* Pr2PdSn6 [Cmmm], (100) surface: r2SCAN work function 4.02 eV
* Ga3 Ge1 Ru4 [Pmmm]: r2SCAN ρ 10.55 g/cm³, decomposition energy ΔE_d (compound minus competing phases) 2 meV per atom, crystal binding energy relative to isolated atoms 5.01 eV/atom, electronic density of states at the Fermi level N(E_F) 0.77 per eV per atom
* C4 O1 Sc6 [C2/m], (131) face: r2SCAN surface energy per unit area 1.27 J/m2
* As2 Hg1 O6 [P-31m], (10-11) face: r2SCAN surface energy per unit area 0.79 J/m2
* NaV2O5 [P-1]: r2SCAN min(E_non-FM) − E_FM -3 meV per magnetic atom
* Be4 Cd1 Te5 [Cmc21]: r²SCAN+rVV10 average volume per atom 24.5 A^3/atom
* YNi4Si [Cmmm], (131) surface, no spin: r2SCAN work function 4.14 eV
* Co5Ge [P-3m1], (10-14) surface: r2SCAN surface energy per unit area 2.15 J/m2
* Zn [P63/mmc]: r²SCAN+rVV10 average volume per atom 14.2 A^3/atom
* TiV47Ga15BC16 [P1], (10-1) surface: r2SCAN surface energy per unit area 2.28 J/m2
* La2NiHfO6 [P21/c]: r²SCAN+U net magnetic moment μ 0.00 μB/atom
* Al9 Mg2 Nb4 Sc3 Zr2 [R3m]: r2SCAN average volume per atom 18.1 A^3/atom
* Ba1 S4 W1 [P21/c]: r2SCAN ρ 4.37 g/cm³, decomposition energy ΔE_d (compound minus competing phases) 27 meV per atom, crystal binding energy relative to isolated atoms 4.91 eV/atom
* Li8Zn2As2Se3 [R-3m]: r²SCAN+rVV10 net magnetic moment μ 0.00 μB/atom
* PdAg4Au7 [P-3m1]: RPBE (remark: on (0001)) potential of zero charge (RPBE) 0.35 V, electrochemical double layer capacitance per unit area at the RPBE level 13.9 μF/cm²
* Au2 Co2 Ni1 Pt4 [C2/m]: r2SCAN G 56 GPa, Young modulus 152 GPa
* Bi2 Cu1 Pb2 [P4bm]: r2SCAN average volume per atom 27.8 A^3/atom
* Cs2SrI4 [Pbam]: r2SCAN B_0 10 GPa
* vulcanite CuTe [Pmmn]: r2SCAN G 11 GPa, Young modulus 28 GPa
* Hf6 In3 N4 [R3m]: r2SCAN ρ 11.99 g/cm³, decomposition energy ΔE_d (compound minus competing phases) 66 meV per atom, crystal binding energy relative to isolated atoms 6.20 eV/atom, electronic density of states at the Fermi level N(E_F) 0.41 per eV per atom
* CaPb2MgTe2O12 [P-3]: HSE06 calculated smallest valence-to-conduction band separation at the same k-point 3.18 eV, calculated energy gap including spin-orbit interaction 3.15 eV
* ordered Rb0.5K0.25Na0.25CaI3 [C2/m]: r²SCAN+rVV10 average volume per atom 44.6 A^3/atom
* ordered Hf0.25Ti0.75O2 [P2/c]: r²SCAN+rVV10 net magnetic moment μ 0.00 μB/atom
* Cs1 N9 Y3 Zr5 [P3m1]: r2SCAN B_0 173 GPa
* TlTaO3 [R3m]: r2SCAN ρ 10.70 g/cm³, crystal binding energy relative to isolated atoms 6.10 eV/atom
* Pd25Ge9 [P-3]: r2SCAN B_0 170 GPa
* Ni4Zn3Sn [Pmmn]: r2SCAN B_0 159 GPa
* MnP-type ZrTe, (101) face: r2SCAN r2SCAN energy change on adsorption of N2 without dissociation -1.90 eV
* YAgS2 [Pnma], P on S's site: r²SCAN, against HSE06's band edges donor level below the CBM 2.65 eV, acceptor ionization energy 0.78 eV, deepest defect level measured from the nearest band edge 0.78 eV, defect emission peak energy 1.91 eV, classical barrier for nonradiative carrier capture 1.98 eV
* Ir2 Ti1 Zn1 [Fm-3m]: r2SCAN B_0 250 GPa
* Au1 Br28 C15 Hf30 Sb1 Te1 [Cm], (001) face: the study of adsorption in HSE06+D4 (starting from r²SCAN's structures) adsorption energy of hydrogen from HSE06 with the D4 dispersion correction -0.58 eV
* Ba1 F1 N1 Sr1 [R3m]: r²SCAN+rVV10 net magnetic moment μ 0.00 μB/atom